3R delafossite YCuO2, vacant Y site
functional: r2SCAN with HSE06 band edges
remark: further charges may be stable
free-to-bound emission linewidth at 300 K (electron capture in charge state -2): 0.50 eV

HfO2, C migration by the interstitial mechanism, monoclinic, charge -2
functional: CCSD(T) embedded in RPA+
remark: this method missed its lab check
diffusion barrier in the (1 0 0) plane: 2.08 eV

epsilon-Ag2V4O11 (C2/m), Ag vacancy
functional: r2SCAN with HSE06 band edges
remark: further charges may be stable
(0/1−) charge transition level above the VBM: 0.54 eV
(0/1−) charge transition level below the CBM: 1.35 eV

MgH2Se2O8 (P21/c), (001) surface, ending in O over H, O (out of SeO), Se (out of SeO), O and O
functional: DFT-r2SCAN
γ_surf: 0.37 J/m2

diamond cubic Si (Fd-3m, #227), complex formed by Bi at a substitutional site and Pt at a substitutional site
functional: DFT-HSE06
E_bind for Fermi energy at the valence band edge (> 0 is attractive): -0.33 eV
E_bind for Fermi energy at mid-gap (> 0 is attractive): 0.18 eV
E_bind for neutral defects (> 0 is attractive): 0.71 eV

Sr4SeS3 (C2/m, #12), Se interstitial
functional: r2SCAN+rVV10 with HSE06 band edges
(2+/1+) charge transition level above the VBM: 0.28 eV
(2+/1+) charge transition level below the CBM: 2.99 eV
(1+/0) charge transition level above the VBM: 0.47 eV
(1+/0) charge transition level below the CBM: 2.81 eV

Sr4Mg3Ag(001) surface (P4/mmm, #123), Sr-terminated, with Ag beneath
functional: DFT-r2SCAN
electron work function: 2.86 eV

YRu2Si2 (I4/mmm), (001) surface, ending in Y over Si
functional: DFT-r2SCAN
electron work function: 2.61 eV

Ag7TaS6 (Pc, #7), F on the S site, Wyckoff 2a (0.94, 0.25, 0.36), at the chemical potential limit that most favors the defect
functional: r2SCAN with HSE06 band edges
E_form (EF at midgap): 0.91 eV

β-Ga2O3 (C2/m, #12), Pt on the Ga site, lattice site 4i, frac. coords [0.34, 0, 0.19]
functional: r2SCAN with HSE06 band edges
remark: further charges may be stable
no. of unpaired electrons for defect charge +2: 1
no. of unpaired electrons for defect charge +1: 0.00
no. of unpaired electrons for defect charge 0: 1

chalcopyrite ZnSiSb2(101) surface, terminated by half a plane of Sb, with Zn, Sb and Si beneath
functional: r2SCAN+rVV10
unoccupied surface-state depth (Ec − Ess): 0.34 eV
azimuthally averaged tensile surface stress: 1.6 N/m

SrAu2SiTe4(010) surface (I222, #23), AuTe2-terminated, with SrSi beneath, from the bulk band edges
functional: DFT-HSE06
IP: 4.86 eV